[vdW-DF2] Sn(NMe2)4 adsorbed on bare Pt(111), intact molecule, surface coverage 0.94 nm^-2 (remark: partly dissociated, with a bond stretched by over 18%): shortest N(adsorbate)-Pt(surface) bond length = 2.16 Å